DFT results

r2SCAN+rVV10 gives the reaction Si-O + H2 → Si-H + H-O of one molecule with one Si-O bond in a-SiO_x with x = 1.5 (simulation cell: Si44O66) (at one typical 1.6 Å bond of the attacked SiO4 unit, leaving O shared by 2 Si with a bond angle of 156°, transition-state values) (remark: the glass is a bond-switching model; the attacked bond doesn't fully break; a higher saddle may lie on the way) a Bader atomic charge Q of the attacked silicon centre of 3.22 e, a Bader charge of the leaving oxygen of -1.54 e, a Bader charge of the molecule-derived attacking H of -0.61 e and a Bader charge q(H) of the transferred atom of 0.57 e.

HSE06 predicts that the complex formed by a Mg-for-Al substitution and a N-for-O substitution in sapphire (aluminum(III) oxide) (charge +3, spin 1/2, about C1 symmetry, nucleus: O with 3 Al at 1.83 to 1.90 Å and 1 Mg at 1.89 Å, 2.68 Å from the atom with the most spin) has a ¹⁷O isotropic hyperfine coupling constant of -2.33 MHz, a ¹⁷O anisotropic HFCC A_aniso (A∥ = A_iso + 2A_aniso) of -1.99 MHz, an electric quadrupole interaction constant eQV_zz/h of O-17 of -2.29 MHz, an EFG asymmetry parameter η of 0.77, an atomic spin population (Voronoi partitioning) of 0.009 electrons and a N_p↑ − N_p↓ in the atom's PAW sphere of 0.008 electrons.

harmonic transition-state theory on rev-vdW-DF2 predicts that the reaction Co(tmeda)Cl2* → Co(tmeda)Cl* + Cl* on Si-terminated CoSi2(111) (tmeda: tetramethylethylenediamine) (remark: this method missed its lab check on barriers) has a log10(k_f/s⁻¹) at 200 °C of 11.7, a log10(k_f/s⁻¹) at 300 °C of 11.8, a log10(k_f/s⁻¹) at 400 °C of 12.0, a log10 of the backward rate constant in site⁻¹ s⁻¹ at 300 °C and unit coverages of 7.5 and a base-10 logarithm of the reactive sticking coefficient at 300 °C of 0.0.

HSE06-D3(BJ)//r2SCAN+rVV10 gives the reaction SnBr4* → Sn vacancy + SnBr4(g) at a top Sn atom (originally bonded to 6 F) on SnF4(001) facet (periodic surface cell, 1.65 nm² in area) (remark: not checked against measurements; a state may be metastable) an etch product desorption energy of 1.72 eV.